Computed values

| Formula | Space group | System | Method | Remark | Result | experiment |
|---|---|---|---|---|---|---|
| InAlCTe | R3m | (11$\bar{2}$0) facet, 7.7 Å film | PBE | - | ionization potential 4.85 eV | - |
| Ga$_{3}$PAs$_{2}$ | I$\bar{4}$m2 | (100) facet, 5.9 Å film | HSE06@PBE | - | ionization potential 5.46 eV | - |
| SnSi$_{3}$Ge$_{4}$ | P$\bar{4}$m2 | Vac$_{Si}^{0}$ defect (site 2 of 2), 32-atom cell, from the pure elements | PBE | doubtful | formation energy 2.32 eV | - |
| YSc$_{3}$InN$_{5}$ | Imm2 | - | r2SCAN | - | calculated band gap E$_{g}$ 1.06 eV | - |
| rock salt cadmium oxide | - | (110) facet, 10.1 Å film | PBEsol | doubtful: it includes the strain energy of another functional's geometry | surface energy 1.34 J m-2 | CdO (Fm-3m): mean surface energy 0.5 J/m² (rough surface enthalpy from heat of dissolution of powder, heat of solution calorimetry) |
| WMoN2 | Imm2 | (100) surface, 4.3 Å film | PBEsol | - | average nearest-neighbour interatomic distance 2.075 angstrom; z$_{max}$ − z$_{min}$ of the slab's atomic positions 2.705 angstrom; closest atom–atom distance 2.032 angstrom | - |
| Rb2LiRhCl6 | P-3m1 | (10-10) surface, 17.9 Å film | PBEsol | - | conduction band minimum below the vacuum level 3.56 eV | - |
| MgO | Fm-3m | (110) surface, 4.5 Å film | rev-vdW-DF2 | - | ionization potential 4.63 eV | MgO (Fm-3m): ionisation energy 6.7 eV (MIES) |
| Hf$_{2}$ZrTiO$_{8}$ | I$\bar{4}$ | - | r2SCANh | doubtful: it includes the strain energy of another functional's geometry | HfZrO$_{4}$–HfTiO$_{4}$ mixing energy (I41/a endmembers as reference) 2.199 meV/atom | - |
| Ba$_{2}$TiMnO$_{6}$ | P4/mmm | - | MACE-MPA-0 (machine-learned potential) | not the ground state | mean atomic volume 12.9 Å³ per atom | - |
| Pb$_{2}$TiSnO$_{6}$ | P4mm | - | PBE | - | lattice parameter along the a axis 3.876 angstrom; length of lattice vector c 9.797 angstrom | - |
| Ga2Al3As5 | R3m | (11-20) surface, 4.1 Å film | PBE | - | ionization potential 5.46 eV | - |